Simulation summary

formula	space group	case	method	remark	formation energy [eV]
pyrolusite (MnO₂)	-	neutral vacant Mn site, 24-atom cell, Mn-rich	DFT-PBEsol	-	7.31
GaIn₂NaF₆	Fm3̄m, No. 225	neutral In antisite on the Ga site, 40-atom cell, from the pure elements	DFT-PBEsol	-	1.00
Zn₄Hg₂STe₅	Cm, No. 8	neutral vacant Zn site (site 4 of 4), 36-atom cell, from the pure elements	SG4	doubtful: it includes the strain energy of another functional's geometry	2.42
SnHgRbCs	Amm2, No. 38	neutral vacant Hg site, 32-atom cell, from the pure elements	r²SCAN+D3(BJ)	doubtful: it includes the strain energy of another functional's geometry	1.40
ordered In₀.₇₅Al₀.₂₅N	Pmn2₁, No. 31	neutral vacant N site (site 3 of 4), 32-atom cell, from the pure elements	r²SCAN+D4	-	1.93
CoFe₆MnB₄	Cmm2, No. 35	neutral vacant Fe site (next to 4 B, 10 Fe and 1 Mn), 36-atom cell, from the pure elements	PET-OMat-S (machine-learned potential)	-	1.95
GaPt₆Ta	P4/mmm, No. 123	neutral vacant Ta site, 32-atom cell, from the pure elements	PET-OMat-S (machine-learned potential)	-	2.91
YAM (Al₂Y₄O₉)	-	neutral vacant Al site (site 2 of 2), 60-atom cell, from the pure elements	SevenNet-0 (machine-learned potential)	-	11.36
Pt6PdSn	P4/mmm	neutral Sn-on-Pt antisite (next to 4 Pd and 8 Pt), 32-atom cell, from the pure elements	PET-OMat-S (machine-learned potential)	-	-1.16
SnAuHf₄N₂	P6̄m2, No. 187	neutral Hf antisite on the Au site, 32-atom cell, from the pure elements	hybrid DFT (HSE06)	doubtful: it includes the strain energy of another functional's geometry	1.66
RuCoCu2Al6	P3m1	neutral Cu vacancy (next to 8 Al and 3 Co), 30-atom cell, from the pure elements	r²SCAN+rVV10	-	1.45
Pb4S3Te	Cm	neutral S vacancy (4-fold site), 32-atom cell, from the pure elements	DFT (LDA)	doubtful: it includes the strain energy of another functional's geometry	2.40
GaZn₂Sc₃	P4/mmm, No. 123	neutral Sc antisite on the Zn site, 24-atom cell, from the pure elements	hybrid DFT (HSE06)	doubtful: it includes the strain energy of another functional's geometry	2.05
HfTe	P6̄m2, No. 187	neutral Hf antisite on the Te site, 36-atom cell, Te-rich	DFT (r2SCAN)	-	6.32
Al₅NAs₄	Cm, No. 8	neutral As antisite on the Al site (site 2 of 5), 50-atom cell, from the pure elements	DFT-PBEsol	-	2.18
HfSiC2	Pmc21	neutral Si vacancy, 32-atom cell, from the pure elements	revTPSS	doubtful: it includes the strain energy of another functional's geometry	4.41